Calculated properties

compound	case	theory	remark	log10 of the backward rate constant in s⁻¹ (300 °C, per site at unit coverages)
elementary step N2O* → NO* + N* on O-covered Mo(110) with 10.7 preadsorbed O atoms per nm²	1.12 nm² cell	harmonic transition-state theory on RPBE//rev-vdW-DF2	the layer rearranges into a higher form than its reference, and a lower one may exist; the layer has a lower arrangement that the search missed; the barrier may be far too high, as the path may not begin at the reactant's lowest pose; the barrier may be far too high, as the top wasn't joined to the reactant; no saddle, as the path falls straight to the products	-9.3